DFT results

## the gas-phase reaction SiH2I2 + HF → SiHFI2 + H2
ωB97M-V//PBE0-D3(BJ) in PySCF results
298 K reaction enthalpy: -118.9 kJ/mol

## amorphous In-Ga oxide (In:Ga = 1:1), O atom (neighbours In at 2.18 Å (which has 6 O), In at 2.21 Å (6 O), In at 2.28 Å (7 O), In at 2.30 Å (6 O)), defect-free, quenched sample 4, 1 eV broadening, energy scale calibrated to ZnO's measured peak
LAK with a full core hole on r2SCAN geometries results
remark: such values missed their lab check; a learned potential made the glass
O K-edge absorption onset at a cross section of 0.25 Mb: 531.48 eV
centre of gravity of the oxygen K-edge X-ray absorption spectrum over 528–548 eV: 537.81 eV
E_peak (O K-edge XAS, peak 1 of 3): 533.0 eV
E_peak (O K-edge XAS, 2nd of 3 peaks): 537.9 eV
energy position of peak 3 of 3 in the O K-edge absorption spectrum: 547.1 eV

## silicon (Si) in Fd3̄m, slip by 1/6[11-2] on (111), slip between the narrowly spaced planes (glide set), biaxial in-plane strain of +2%
HSE06 on r2SCAN geometries results
remark: not checked against measurements
γ_us (normal relaxation only): 1886 mJ/m²
generalized stacking fault energy (GSFE) at the end of the slip path, relaxed only normal to the fault plane: 72.2 mJ/m²

## the gas-phase dissociative ionization e⁻ + P(OH) → P⁺ + OH + 2 e⁻
B2GP-PLYP-D3(BJ)//ωB97X-D3(BJ) results
remark: not checked against measurements
0 K thermochemical threshold energy: 14.05 eV

## As in place of one Si atom in the top plane of the Ni/Si-terminated NiSi(010) surface, axes b < a < c
RPBE on rescaled rev-vdW-DF2 geometries results
remark: the same calculation in rev-vdW-DF2 missed its lab check on pure metals
substitution energy of As for Si (As referenced to gas-phase AsH₃ minus 3/2 H₂, Si to solid Si): -0.83 eV
E_seg (vs. equivalent site 5.0 Å deep, negative when this site is preferred): -1.20 eV

## (101̄0)-oriented GaN with one Ga–OH bond per surface Ga and one N–H bond per surface N, etch step *Ga + *OH + HCl(g) + H2O(g) → *Ga-Cl + H2O(g) + H2O(g) (HCl turning OH into H2O, with H2O as the proton's relay), simulation cell of 0.99 nm²
HSE06-D3(BJ)//r2SCAN+rVV10 results
remark: not checked against measurements
total binding energy of the two coadsorbed reactants relative to the free molecules and surface (negative if bound): -1.07 eV
net energy change from isolated reactants to isolated products: -0.66 eV
reaction energy from separated reactants to adsorbed products: -1.52 eV
energy to remove the two co-adsorbed product molecules to the gas phase: 0.86 eV

## amorphous InGaZnO4 (cooled at 3 K/ps), Ga atom (with a share of the trapped electrons; neighbours O at 1.85, 1.86 and 1.95 Å; nearest metal In at 2.62 Å; 1.54 Å from the defect) at an O vacancy (charge 0; the missing O was bonded to 2 In and 1 Ga; nearest metals Ga at 1.5 Å, In at 1.8 Å, In at 2.4 Å, Zn at 3.2 Å and Zn at 3.2 Å)
DFT-r2SCAN results
remark: a learned potential made the glass
Δn_s in the atomic sphere relative to the same atom without the defect: 0.09

## elementary step AlBrI₃* → AlI₃* + Br* at the Al/Sc-terminated (111) surface of Al₃Sc
optB88-vdW//rev-vdW-DF2 results
remark: this method puts whole depositions too far uphill
reaction energy relative to isolated adsorbed species, without coadsorbate interactions: -0.81 eV

## (0001) surface of β-Si₃N₄ bearing 6.0 NH₂ and 6.0 NH per square nanometer, band of the wag of NH2 bonded to Hf and Si (the higher in wavenumber of 2 such; one mode per cell) at the reacting site after the step N-H* + Hf(OMe)4 → N-Hf(OMe)3* + MeOH, in-plane cell area of 1.5 nm²
DFT-PBEsol results
remark: such values missed their lab check in r2SCAN+rVV10; the product may have lower forms
vibrational frequency in the harmonic approximation: 847 cm^-1

## 6-atom Ru cluster on TiN(111), with a full layer of O in the places of the next N, and H on one O in three, lowest in energy among the heaped or upright isomers
r2SCAN+rVV10 results
remark: an idealized termination
min. d(Ru–Ru), intracluster: 2.26 angstrom
shortest distance to a surface O atom: 2.03 angstrom
Q_Bader of the cluster: 0.65 e
net spin magnetization of the cluster by Hirshfeld partitioning: 3.1 μ_B
energy to detach the cluster from the support with its shape held frozen (positive if bound): 3.66 eV

## aqueous-phase hydrolysis of the Al-O linkage by water in the AlF₂(H₂O)-OAl(OH)₂(H₂O) cluster representing Al₂O₃, hydrolyzed in pure water, 3 more waters included explicitly
B3LYP-D4/C-PCM results
remark: this method missed its lab check; the metal has fewer neighbors than in many solids, so may react far more easily than its film; the metal may hold too few waters; ωB97M-V's barriers on metals are below measured ones; forms with a further bridge, which can be much lower, were left out
increase in Gibbs energy at 25 °C across the pair of points setting the barrier in ωB97M-V: 48.8 kJ/mol

## an adlayer of N(CH3)2 on Sc/Si-terminated ScSi(010) (axes c < a < b), 1.16 nm² cell
rev-vdW-DF2 results
remark: not checked against measurements; the surface itself rearranges; a forced packing, past saturation; the program warned about an electronic state
coverage-dependent average formation energy per adsorbate, θ = 6.9 nm⁻², relative to CH₄, NH₃ and H₂ in the gas phase: 1.62 eV